First-principles data

RuRh3 in Pm-3m
functional: HSEsol
calculated band gap: 0.00 eV

KBrF6 in R-3, on the lattice of KClF6
functional: DFT-HSE06
calculated band gap: 5.10 eV

LiCoO2 in Pmmn
functional: DFT-PBEsol
calculated band gap: 0.00 eV

orthorhombic BaSi2 in Pnma
functional: PBEsol0
calculated band gap: 1.96 eV
observed: band gap 1.3 eV (orthorhombic, BaSi2 type, 300 K, indirect; one of two listed values)

Hf2GeN in P63/mmc
functional: rev-vdW-DF2
calculated band gap: 0.00 eV

IrNiCu2Al4 in Pmmm
functional: DFT-HSE06
calculated band gap: 0.00 eV

TiAgF6 in P-1, +1.5% (001) biaxial strain, out-of-plane dimension fixed
functional: DFT-HSE06
calculated band gap: 2.56 eV

MgZn4Te5 in I-4m2
functional: DFT-HSE06
calculated band gap: 2.35 eV

Sn2Si3Ge3 in Cm
functional: CAM-B3LYP
calculated band gap: 3.17 eV

GaAlSSe2 in Cc, -1.5% (001) biaxial strain
functional: r2SCAN+rVV10
calculated band gap: 2.72 eV

YTiNO2 in I212121
functional: DFT-HSE06
calculated band gap: 2.49 eV

BaP4 in P21/c
functional: PBEsol+D3(BJ)
calculated band gap: 0.00 eV